{"compound": "ZrSi2N4", "space_group": "R3m", "method": "r²SCAN+rVV10", "conduction-band effective mass [m_e]": 0.33}
{"compound": "Ti2SrBaO6", "space_group": "No. 123", "method": "LDA", "conduction-band effective mass [m_e]": 0.53}
{"compound": "GeSiO3", "space_group": "No. 38", "method": "PBEsol", "conduction-band effective mass [m_e]": 0.46}
{"compound": "ZnTiWO6", "space_group": "Cm", "system": "+2% uniaxial strain along [100]", "method": "LDA", "remark": "doubtful", "conduction-band effective mass [m_e]": 1.48}
{"compound": "PtHfS4", "space_group": "No. 10", "system": "+1.6% [001] uniaxial strain", "method": "PBE+D3(BJ)", "conduction-band effective mass [m_e]": 0.42}
{"compound": "YLaO3", "space_group": "No. 164", "system": "(0001) plane strained biaxially by +3%", "method": "rVV10", "conduction-band effective mass [m_e]": 1.02}
{"compound": "Pb2LaNbO6", "space_group": "Pmm2", "method": "rVV10", "conduction-band effective mass [m_e]": 0.40}
{"compound": "thortveitite (Sc2Si2O7)", "space_group": "No. 12", "method": "PBE", "conduction-band effective mass [m_e]": 2.06}
{"compound": "t-ZrO2", "system": "+3.6% [110] uniaxial strain", "method": "LDA", "conduction-band effective mass [m_e]": 0.71}
{"compound": "ordered GeSe0.5Te0.5", "space_group": "No. 31", "system": "+1.12% shear deformation between [001] and [010]", "method": "r2SCAN", "conduction-band effective mass [m_e]": 0.36}
{"compound": "BiTiBaNaO6", "space_group": "No. 216", "method": "PBE", "conduction-band effective mass [m_e]": 0.34}
{"compound": "As3N5", "space_group": "No. 44", "system": "(100) plane strained biaxially by -1.2%", "method": "r2SCAN", "conduction-band effective mass [m_e]": 0.26}
{"compound": "ZrSiC2", "space_group": "P3m1", "method": "PBEsol", "remark": "doubtful", "conduction-band effective mass [m_e]": 0.50}
{"compound": "PbFe2TiO6", "space_group": "R3", "method": "PBE", "remark": "doubtful", "conduction-band effective mass [m_e]": 5.45}
{"compound": "NbTaLi2S6", "space_group": "No. 146", "system": "(0001) plane strained biaxially by -1%", "method": "PBE", "conduction-band effective mass [m_e]": 0.57}
{"compound": "CdGeO3", "space_group": "R-3c", "system": "+2% biaxial strain in the (0001) plane", "method": "r2SCAN", "conduction-band effective mass [m_e]": 0.19}
{"compound": "ordered InSe0.5S0.5", "space_group": "No. 187", "system": "(0001) plane strained biaxially by -1%", "method": "vdW-DF-C09", "conduction-band effective mass [m_e]": 0.10}
{"compound": "AlGaAg2O4", "space_group": "No. 12", "system": "at p = 20 GPa", "method": "PBEsol", "conduction-band effective mass [m_e]": 0.28}
{"compound": "ordered Hf0.75Ti0.25O2", "space_group": "No. 115", "system": "at the lattice parameters of Hf3ZrO8", "method": "r2SCAN", "conduction-band effective mass [m_e]": 1.42}
{"compound": "Ta2O5", "space_group": "No. 12", "method": "PBE", "remark": "doubtful", "conduction-band effective mass [m_e]": 0.41}
{"compound": "Al6P3As2Sb", "space_group": "C2", "method": "PBE+D3(BJ)", "conduction-band effective mass [m_e]": 0.28}
{"compound": "Co2MgO3", "space_group": "No. 156", "method": "AM05+U", "conduction-band effective mass [m_e]": 0.27}
{"compound": "PbSe", "system": "two-dimensional crystal, in-plane εxx = εyy = +2%", "method": "PW91", "conduction-band effective mass [m_e]": 0.13}
{"compound": "Zn2SrBaO2S2", "space_group": "No. 38", "system": "(001) plane strained biaxially by -0.75%", "method": "r²SCAN+rVV10", "conduction-band effective mass [m_e]": 0.43}
{"compound": "Ti3Sr2BaO9", "space_group": "No. 164", "system": "(0001) plane strained biaxially by -2%", "method": "PBE", "conduction-band effective mass [m_e]": 0.56}
{"compound": "ordered Ge0.1Si0.9", "space_group": "No. 160", "system": "(0001) plane strained biaxially by +3%", "method": "GFN1-xTB (tight binding)", "conduction-band effective mass [m_e]": 0.37}
{"compound": "Mo2W2S3Se5", "space_group": "No. 156", "system": "(0001) plane strained biaxially by +1.5%", "method": "rSCAN", "conduction-band effective mass [m_e]": 0.70}
{"compound": "Zr2SnPbO6", "space_group": "No. 123", "method": "PBE", "remark": "doubtful", "conduction-band effective mass [m_e]": 0.27}
{"compound": "NbAlSr2O6", "space_group": "No. 123", "system": "+1.5% [100] uniaxial strain", "method": "PBEsol", "remark": "doubtful", "conduction-band effective mass [m_e]": 0.40}
{"compound": "ordered MoS0.5Se1.5", "space_group": "No. 164", "system": "(0001)-plane biaxial strain: +1.5%, cell clamped out of plane", "method": "LDA", "conduction-band effective mass [m_e]": 0.65}
{"compound": "ZrGe2S2O4", "space_group": "No. 1", "method": "PBEsol", "remark": "doubtful", "conduction-band effective mass [m_e]": 1.60}
{"compound": "In4TeSe2S", "space_group": "No. 156", "method": "PBE+D4", "remark": "doubtful: the gap is so narrow that the bands may be inverted", "conduction-band effective mass [m_e]": 0.05}